[DFT (r2SCAN)] Sr6Sc2Al4O15 in C2: energy separation ΔE to the next valence band = 0.00 eV